Task: estimate the HSE06 result for AlAsS₃ in No. 12.
Answer: calculated band gap 2.00 eV

Task: estimate the r2SCAN result for terbium(III) hydride in No. 12 (remark: 4f levels left out).
Answer: calculated band gap 1.53 eV

Task: estimate the r2SCAN result for Ti₄VMoC₃N₃ in No. 160.
Answer: calculated band gap 0.00 eV

In experiments on HfSiO4 (amorphous), the band gap is 6.0 eV.
Task: estimate the PBE0 result for hafnon (hafnium(IV) silicate).
Answer: calculated band gap 8.02 eV